Computed values

Compound  Symmetry  Functional  Result
β-VO(SO4)  Pnma  r2SCAN+U  DOS effective mass md* of the conduction band 2.5 mₑ; Nc at 300 K 1e+20 per cm³; separation between the lowest conduction band and the next one of the same spin 0.09 eV; hole mass 12 mₑ; hole density-of-states effective mass 11 mₑ; effective density of states in the valence band at 300 K 9.5e+20 per cm³
Pt2PdIn  P4/mmm  DFT (r2SCAN)  magnitude of the In quadrupole coupling constant 27.5 MHz; highest NQR transition frequency for In 4.58 MHz
antifluorite Rb2Te  Fm-3m  r2SCAN+rVV10  cell volume per atom 50.7 Å³/atom
Sr2MnTeO6  I4/m  r2SCAN+U  average net Bader charge per Sr atom 1.64 e; average net Bader charge per Mn atom 1.59 e; average net Bader charge per Te atom 3.38 e; average net Bader charge per O atom -1.38 e
Ag7Zn5In  Imm2  DFT (r2SCAN)  bare intraband plasma frequency ħω_p 5.83 eV; smallest eigenvalue of the unscreened plasma frequency tensor 5.68 eV; ħω of the lowest plasmon 8.39 eV; Q_LSP (−ε′/ε″) at 633 nm 1.2; fraction of incident sunlight absorbed by an opaque specimen 21 %; daylight transmittance of a 10 nm film 19 %
Cd2SbP2I  C2/c  r2SCAN+rVV10  conduction-band effective mass 0.38 mₑ
Na2LaNpS4  P2/m  DFT (r2SCAN)  ⟨V_Bader⟩(Na) 9.7 Å^3; ⟨V_Bader⟩(La) 21.0 Å^3; ⟨V_Bader⟩(Np) 21.2 Å^3; ⟨V_Bader⟩(S) 34.3 Å^3
Sc4C2F3  P-3m1  r2SCAN+rVV10  bare intraband plasma frequency ħω_p 2.94 eV; smallest eigenvalue of the unscreened plasma frequency tensor 0.38 eV; ħω of the lowest plasmon 1.28 eV; energy width of the transparent range above the plasmon 0.00 eV; fraction of incident sunlight absorbed by an opaque specimen 69 %; daylight transmittance of a 10 nm film 63 %